According to r2SCAN+rVV10, Ni incorporated on the Ir sublattice in a sheet of IrSF (1/12 substitution) has a cell spin magnetic moment of 1 μB and a largest local spin magnetic moment μ_spin of 1.177 μB.
According to HSE06 hybrid DFT, neutral H in an interstitial position in UBiTe (space group P4/nmm) (cell size N_atoms = 24) has a cell spin magnetic moment of 21.8 μB and a largest local spin magnetic moment μ_spin of 2.720 μB.
At the r2SCAN+rVV10 level, Br incorporated on the O sublattice (2-fold site) in wolframite-type InVO₄ (1/16 substitution) shows a cell spin magnetic moment of 1 μB and a largest local spin magnetic moment μ_spin of 0.793 μB.
According to r2SCAN meta-GGA, Cd substituting for In in Sr3InCrO6 (space group R-3c) (1 in 4) (remark: not the ground state) has a cell spin magnetic moment of 11 μB.
According to TASK, N substituting for O (site 1 of 3) in Sr2CuSi2O7 (space group P-421m) (3.57% N) has a cell spin magnetic moment of 4.984 μB and a largest local spin magnetic moment μ_spin of 0.719 μB.
According to Hartree-Fock, a neutral Mn antisite on the W site (site 1 of 2) in Mn₃WO₆ (space group R-3) (cell size N_atoms = 40) (remark: not the ground state) has a cell spin magnetic moment of 61 μB and a largest local spin magnetic moment μ_spin of 4.526 μB.
According to DFT-LDA, Mn incorporated on the Ge sublattice in scheelite-type ZrGeO₄ (with 25% manganese) has a cell spin magnetic moment of 3 μB and a largest local spin magnetic moment μ_spin of 2.765 μB.
At the DFT-LDA level, Ge incorporated on the Sc sublattice (site 1 of 3) in ordered Sc₀.₅In₀.₅N (space group P3m1) (1/9 substitution) (remark: doubtful) shows a cell spin magnetic moment of 0.113 μB and a largest local spin magnetic moment μ_spin of 0.034 μB.
At the r2SCAN meta-GGA level, Li incorporated on the Cd sublattice in Mg₂CdZn₂O₅ (space group I-4m2) (1/5 substitution) (remark: doubtful: the moment doesn't fit the electron count, so bands are partly filled on this k-mesh) shows a cell spin magnetic moment of 0.557 μB and a largest local spin magnetic moment μ_spin of 0.068 μB.
According to r2SCAN+D4, N incorporated on the O sublattice (site 1 of 3) in SiO₂ (space group Pnnm) (with 3.12% nitrogen) has a cell spin magnetic moment of 1 μB and a largest local spin magnetic moment μ_spin of 0.611 μB.
According to r2SCAN meta-GGA, a neutral In vacancy (site 2 of 3) in In₆AlSb₇ (space group Imm2) (cell size N_atoms = 28) (remark: doubtful: the moment doesn't fit the electron count, so bands are partly filled on this k-mesh) has a cell spin magnetic moment of 0.729 μB and a largest local spin magnetic moment μ_spin of 0.152 μB.
According to rSCAN, Sb incorporated on the Si sublattice in InSiS₃ (space group P-31m) (1/6 substitution) has a cell spin magnetic moment of 0.967 μB and a largest local spin magnetic moment μ_spin of 0.148 μB.
At the mBEEF level, Ta incorporated on the Sb sublattice (5-fold site) in orthorhombic Sb₂S₃ (1/16 substitution) (remark: doubtful: the moment doesn't fit the electron count, so bands are partly filled on this k-mesh) shows a cell spin magnetic moment of 0.887 μB and a largest local spin magnetic moment μ_spin of 0.541 μB.
At the r2SCAN meta-GGA level, Rh incorporated on the Ag sublattice in orthorhombic AgAlO₂ (1/8 substitution) shows a cell spin magnetic moment of 2.011 μB and a largest local spin magnetic moment μ_spin of 1.552 μB.
According to PBEsol+SOC, Sc substituting for Ba in Ba2LaTaO6 (space group R-3) (1 in 8) has a cell spin magnetic moment of 0.984 μB, a largest local spin magnetic moment μ_spin of 0.370 μB and a maximum absolute local orbital moment of 0.002 μB.
At the r2SCAN meta-GGA level, a neutral native Na interstitial in Na₂Te₃Mo₃O₁₆ (space group C2) (cell size N_atoms = 24) (remark: doubtful: the cell isn't fully relaxed) shows a cell spin magnetic moment of 1 μB and a largest local spin magnetic moment μ_spin of 0.264 μB.